Computed values

intermetallic Mg2PtAg (space group Fm-3m) by DFT-PBEsol -> intrinsic resistivity at 300 K 4.8 μΩ cm
Sc2Pd3Sn2 (space group R3m) by DFT-PBEsol -> intrinsic resistivity at 300 K 64.1 μΩ cm
dizirconium carbide (space group P-3m1), with the lattice vectors of Ta2C by DFT-r2SCAN -> intrinsic resistivity at 300 K 24.9 μΩ cm
ordered Ba0.5Ca0.5 (space group R-3m) by DFT-r2SCAN -> intrinsic resistivity at 300 K 65.7 μΩ cm
intermetallic ScRhCu4 (space group F-43m), with the lattice vectors of TiRhCu4 by DFT-PBEsol -> intrinsic resistivity at 300 K 22.2 μΩ cm
lanthanum nickel arsenide (LaNi2As2) (space group P-3m1), with the lattice vectors of SrNi2As2 by DFT-r2SCAN -> intrinsic resistivity at 300 K 24.4 μΩ cm
intermetallic LaPtCu4 (space group P-6m2), with the lattice vectors of SrPtCu4 by DFT-PBEsol -> intrinsic resistivity at 300 K 20.1 μΩ cm
intermetallic Zn3Al (space group I4/mmm) by DFT-PBEsol -> intrinsic resistivity at 300 K 4.2 μΩ cm
Zr3PtPd2Al3 (space group P-62m) by DFT-PBEsol -> intrinsic resistivity at 300 K 98.4 μΩ cm
CaMgZn (space group I4mm), on the lattice of CaMgCu by DFT-r2SCAN -> intrinsic resistivity at 300 K 13.8 μΩ cm
LaScAs (space group P4/nmm) by DFT-PBEsol -> intrinsic resistivity at 300 K 58.3 μΩ cm
C6Nb2Si3Ta (space group P3m1), with the lattice vectors of TaTi2Si3C6 by DFT-r2SCAN -> intrinsic resistivity at 300 K 117.9 μΩ cm
CHf2N (space group P4/nmm) by DFT-PBEsol -> intrinsic resistivity at 300 K 11.9 μΩ cm
intermetallic Zr4Cd (space group I4/mmm) by DFT-r2SCAN -> intrinsic resistivity at 300 K 57.9 μΩ cm
zirconium hafnium nitride (Zr2HfN3) (space group Immm) by DFT-r2SCAN -> intrinsic resistivity at 300 K 16.8 μΩ cm
WNbMoAl (space group P4mm) by DFT-PBEsol -> intrinsic resistivity at 300 K 65.1 μΩ cm